HSE06//r2SCAN+rVV10 predicts that the reaction HCl(g) → HCl(surface, split or whole) on initially bare hexagonal La2O3(0001), after adsorbing 3.3 HCl per nm² (1.20 nm² cell) (remark: not checked against measurements; a rebuilt layer, which a real surface needn't reach) has a ΔEr averaged over coverage from 0 to this value of -2.15 eV and an average reaction energy from 1.7 per nm² to this coverage of -2.38 eV.
hybrid DFT (HSE06) predicts that the Hf_Zr-Nb_Zr associate in monoclinic ZrO2 (space group P21/c, monoclinic) (charge -1, spin 1, about C1 symmetry, nucleus: Hf with 7 O at 2.06 to 2.25 Å, part of the defect, 4.06 Å from the atom with the most spin) has a Voronoi spin population of the atom of 0.004 electrons and a d-projected spin magnetization within the atom's PAW sphere of 0.004 electrons.
ωB97M-V/SMD//B3LYP-D4 gives the aqueous cleavage of the Si-N bond of SiF3-NHSiF3 (a cluster model of silicon nitride) by F⁻ (3 further explicit waters, etchant at 1 mol/L, associative path) (remark: this method missed its lab check; ωB97M-V's Si-N barriers are far below those from measured etch rates) a largest free energy barrier at 25 °C measured from the reactants or any preceding minimum of 57.0 kJ/mol and a log10 of the per-bond transition state theory rate in s⁻¹ at 25 °C in 1 M etchant of 2.8.
DD-PBE0 gives H at an interstitial site in amorphous In-Hf oxide (In:Hf = 5:1 at. ratio) (mean over samples) (remark: a learned potential made the glass; the activation energy is too high, to judge by measurements on In-Ga-Zn oxides) a long-range migration barrier from the lowest-energy site, charge state +1 of 1.35 eV.
HSE06 on r2SCAN geometries predicts that Si migration by the vacancy mechanism in HfB2 (space group P6/mmm) (on Hf's site, paired with a vacancy of Hf) (remark: not checked against measurements; a hybrid on so coarse a k-mesh is unreliable in a metal; activation energies built on it missed their lab check) has an Em in the (001) plane of 4.98 eV and a highest saddle-point energy for solute jumps, relative to the most stable solute–vacancy pair of 4.98 eV.
TASK on r2SCAN geometries gives the P6₃mc phase of ZnO with 1.39% of its oxygen atoms replaced by bromine (5.9×10²⁰ cm⁻³) (periodic array of neutral dopants, at the undoped r2SCAN lattice, no spin-orbit coupling) (remark: not checked against measurements) a Fermi energy measured from the bottom of the conduction band of 0.789 eV.
DFT (r2SCAN) gives Si diffusion along the Σ19 (116)[1-10] symmetric tilt grain boundary in bcc W (remark: this method missed its lab check) an activation energy for migration of the Si–vacancy pair on W sites along [1-10] of 1.58 eV, an activation energy for migration of the Si–vacancy pair on W sites along [33-1] of 3.73 eV and a migration energy of the Si interstitial or interstitialcy along [1-10] of 1.18 eV.
DFT-PBEsol predicts that the band of the bend of OH bonded to Mg and Si (mixed with the motion of the slab's own bonds; one mode per cell) at the reacting site after the step Mg-O-H* + Hf(NMe2)4 → Mg-O-Hf(NMe2)3* + HNMe2 (earlier: MgCp2 binds at O-H and loses Cp as CpH, then H2O replaces the grafted group's Cp with OH, releasing CpH) on alpha-cristobalite SiO2 (101) surface carrying 4.9 × 10¹⁴ single silanols/cm² (1.6 nm² cell) (remark: such values missed their lab check in r2SCAN+rVV10; the product may have lower forms) has a harmonic vibrational wavenumber ν̃ of 1031 cm⁻¹.
DFT (r2SCAN) predicts that Zn on Ga's site at the Ga core of the 30° Shockley partial in GaSb (space group F-43m, cubic) (Burgers vector 1/6⟨112⟩, line along ⟨110⟩, glide plane (111), core structure: glide set, with its core atoms paired along the line, one defect per 17.3 Å of line) has a shortest interatomic distance to Zn at the core in charge state -1 of 2.65 Å, a Löwdin charge on Zn at the dislocation core in charge state -1 of 1.15 e, a separation between the most favourable binding site and the centre of the dislocation core in charge state -1 of 3.7 Å and an excess Voronoi volume, in the undecorated dislocation core, of the lowest-energy site for defect charge -1 of 5.0 %.
rev-vdW-DF2 predicts that dissociation of adsorbed Ta(CH2) into adsorbed Ta and adsorbed CH2 on N-terminated ε-TaN(10-11) (remark: this method puts whole depositions too far uphill) has a surface reaction energy ΔE, each adsorbate in its own cell of 0.36 eV.
r2SCAN+rVV10 gives the band of the Si-Cl stretch of Cl bonded to Si (one mode per cell) at the reacting site before the step Cl* + H* → HCl(g) (at neighbouring atoms of two dimers in one row (Si-Cl and Si-H)) on otherwise clean Si0.75Ge0.25(001)-2×1 (2.4 nm² cell) (remark: not checked against measurements) an integrated IR absorption intensity per cell, polarised along the surface normal of 26 km/mol.
DFT (r2SCAN) predicts that an In atom (bonded to 5 O and 1 H; to 6 O without the defect; 1.86 Å from the defect) at interstitial H (charge -1; as H on metal; nearest metals Zn at 1.7 Å, In at 1.9 Å, In at 2.7 Å, In at 3.1 Å and In at 3.2 Å) in amorphous In-Zn oxide (In:Zn = 2:1) (remark: not checked against measurements; a learned potential made the glass; usually not the lowest form at this charge; without the cell's charged background, about 0.2 eV higher per unit of positive charge; with the core hole its sign may differ) has an In 1s binding energy shift in the initial-state approximation, relative to the In mean in the pristine film of -0.32 eV and an In 1s binding energy shift without final-state effects, relative to the same atom in the absence of the defect of 0.04 eV.